When a (010)-oriented BiRhSr surface (space group P21/m, no. 11) (6.8 Å film) is calculated with optB88-vdW, the electronic DOS in a window of about ±0.2 eV centered on the Fermi energy is 0.919 states/eV per atom.
When B2C2Sm (space group P4/mbm, no. 127) is calculated with vdW-DF2, the electronic DOS in a window of about ±0.2 eV centered on the Fermi energy is 1.071 states/eV per atom, the spin polarization around the Fermi energy is 92.19 % and the maximum local spin moment is 5.313 Bohr magnetons.
We ran rev-vdW-DF2 on the (100) surface of Nb2PdSi2 (space group P4/mbm) (12.8 Å film) and found that its electronic DOS in a window of about ±0.2 eV centered on the Fermi energy is 0.724 states/eV per atom.
When a (110)-oriented Cu2ZnZr surface (space group Fm-3m, no. 225) (10.8 Å film) is calculated with GGA-PBEsol, the electronic DOS in a window of about ±0.2 eV centered on the Fermi energy is 0.471 states/eV per atom.
When the (001) surface of Ti2Al (space group Pnma) (12.6 Å film) is calculated with LDA, the electronic DOS in a window of about ±0.2 eV centered on the Fermi energy is 0.957 states/eV per atom.
When a (110)-oriented MnMoV2 surface (space group F-43m, no. 216) (4.2 Å film) is calculated with GGA-PBEsol, the electronic DOS in a window of about ±0.2 eV centered on the Fermi energy is 1.193 states/eV per atom.
We ran HSEsol on V3Se4 (space group C2/m) (remark: not the ground state) and found that its electronic DOS in a window of about ±0.2 eV centered on the Fermi energy is 0.139 states/eV per atom, its spin polarization around the Fermi energy is 20.04 % and its maximum local spin moment is 2.093 Bohr magnetons.
We ran HSE on a (10-11)-oriented Fe3Ga2 surface (space group R-3m, no. 166) (13.5 Å film) and found that its electronic DOS in a window of about ±0.2 eV centered on the Fermi energy is 0.249 states/eV per atom, its spin polarization around the Fermi energy is -5.16 % and its maximum local spin moment is 3.184 Bohr magnetons.
When a (101)-oriented Ga2TiZr2 surface (space group P4/mbm, no. 127) (11.6 Å film) is calculated with GGA-PBEsol, the electronic DOS in a window of about ±0.2 eV centered on the Fermi energy is 1.088 states/eV per atom, the spin polarization around the Fermi energy is -3.75 % and the maximum local spin moment is 0.502 Bohr magnetons.
We ran HISS on the (001) surface of MnSi2 (space group I4/mmm) (3.7 Å film) and found that its electronic DOS in a window of about ±0.2 eV centered on the Fermi energy is 0.244 states/eV per atom, its spin polarization around the Fermi energy is -27.09 % and its maximum local spin moment is 3.468 Bohr magnetons.
When a (110)-oriented Ag3La4Pd surface (space group P4/mmm, no. 123) (10.6 Å film) is calculated with r²SCAN (remark: doubtful), the electronic DOS in a window of about ±0.2 eV centered on the Fermi energy is 0.916 states/eV per atom.
We ran GGA-PBEsol on a (10-10)-oriented Pt2RhSc4Zn surface (space group R-3m, no. 166) (4.0 Å film) and found that its electronic DOS in a window of about ±0.2 eV centered on the Fermi energy is 0.811 states/eV per atom.
When a (10-10) film of GdPdSb (about 8 Å thick) is calculated with r²SCAN, the electronic DOS in a window of about ±0.2 eV centered on the Fermi energy is 0.226 states/eV per atom, the spin polarization around the Fermi energy is 57.29 % and the maximum local spin moment is 6.823 Bohr magnetons.
We ran vdW-DF3-opt2 on a (001) thin film of AsLa5P4 (about 11 Å thick ({110} on the underlying cubic axes)) and found that its electronic DOS in a window of about ±0.2 eV centered on the Fermi energy is 0.336 states/eV per atom.
We ran GGA-PBEsol on a (11-20)-oriented AsTa surface (space group P63/mmc, no. 194) (10.0 Å film) and found that its electronic DOS in a window of about ±0.2 eV centered on the Fermi energy is 0.403 states/eV per atom.
When AsCo2LaN (space group Cmcm, no. 63) is calculated with r²SCAN, the electronic DOS in a window of about ±0.2 eV centered on the Fermi energy is 0.587 states/eV per atom, the spin polarization around the Fermi energy is -22.73 % and the maximum local spin moment is 1.436 Bohr magnetons.
When a (010)-oriented HfNbZr3 surface (space group P-1, no. 2) (14.0 Å film) is calculated with HSE, the electronic DOS in a window of about ±0.2 eV centered on the Fermi energy is 0.943 states/eV per atom.
We ran GGA-PBEsol on the (010) surface of Bi3SeS3 (space group P21/m) (5.7 Å film) and found that its electronic DOS in a window of about ±0.2 eV centered on the Fermi energy is 0.341 states/eV per atom.
We ran HSEsol+SOC on the (100) surface of Ir2PdSi2 (space group P4/mbm) (10.5 Å film) and found that its electronic DOS in a window of about ±0.2 eV centered on the Fermi energy is 0.334 states/eV per atom.
We ran r²SCAN on Al2PrSi2 (space group P-3m1, no. 164) and found that its electronic DOS in a window of about ±0.2 eV centered on the Fermi energy is 0.801 states/eV per atom, its spin polarization around the Fermi energy is 76.17 % and its maximum local spin moment is 2.110 Bohr magnetons.
When the (110) surface of Ti2Al3 (space group P4/m) (13.3 Å film) is calculated with HSE, the electronic DOS in a window of about ±0.2 eV centered on the Fermi energy is 0.547 states/eV per atom.
We ran LDA on the (110) surface of BeCu (space group Pm-3m) (20.7 Å film) and found that its electronic DOS in a window of about ±0.2 eV centered on the Fermi energy is 0.259 states/eV per atom.
When a freestanding sheet of Mo2NbSSe5 (space group Cm, no. 8) (2 layers) is calculated with r2SCAN+rVV10, the electronic DOS in a window of about ±0.2 eV centered on the Fermi energy is 0.368 states/eV per atom.
We ran HSE on the (100) surface of MgInAl (space group P4/nmm) (9.3 Å film) (remark: doubtful) and found that its electronic DOS in a window of about ±0.2 eV centered on the Fermi energy is 0.350 states/eV per atom.